Within PBEsol on r²SCAN geometries, a K atom occupying an Ir lattice site in cubic IrAl (space group Pm-3m, cubic) (remark: not checked against measurements) is found to have a solution energy of K relative to bulk K and bulk Ir of 6.09 eV.

interstitial Ge in amorphous Ta4N (inserted into the largest voids, then relaxed, average over sites) was studied in DFT (r2SCAN) (remark: not checked against measurements; a learned potential made the glass), where its E_sol (ref. bulk Ge) equals -1.09 eV.